Q: What does transition-state theory on optB88-vdW//r²SCAN+rVV10 give for the reaction MoCl5 → MoCl4* + Cl* at a full inhibitor layer of aniline (bound by aniline → C6H6N* + H*; 1.4 per nm²) on dried amorphous SiO$_2$ with 1.4 × 10¹⁴ free OH/cm² and strained, exposed surface Si (A = 1.45 nm², P = 10 Pa) (remark: not checked against measurements; one patch of a glass that a learned potential made; the product can fall back, so it assumes a further step that takes 1 s; the slab has a lower form; with estimated vibrations)?
A: The log10(r$_{net}$ / s⁻¹) per site at 250 °C, competing reactions neglected is -5.1, the log10(r$_{net}$ / s⁻¹) per site at 400 °C, competing reactions neglected is -6.9 and the log10(r$_{net}$ / s⁻¹) per site at 550 °C, competing reactions neglected is -8.1.

Task: estimate the transition-state theory on HSE06-D3(BJ)//r²SCAN+rVV10 result for the reaction [C3H4F3S]* + MoO2Cl2 → Cl* + [C3H4F3S]MoO2Cl at a full inhibitor layer of CF3C2H4SH (bound by CF3C2H4SH + NH2* → C3H4SF3* + NH3; 3.4 per nm²) on amorphous Si3N4 with 4.3 NH2 and 4.3 NH per nm² (1.16 nm² cell, gas at 10 Pa) (remark: not checked against measurements; from a constrained structure, not a true saddle; its edge-sharing tetrahedra may be unusually reactive; one patch of a glass that a learned potential made; the slab has a lower form; the true top may be higher; with estimated vibrations).
Answer: log10(r$_{net}$ / s⁻¹) per site at 250 °C, competing reactions neglected 0.4, log10(r$_{net}$ / s⁻¹) per site at 400 °C, competing reactions neglected 0.3 and log10(r$_{net}$ / s⁻¹) per site at 550 °C, competing reactions neglected 0.2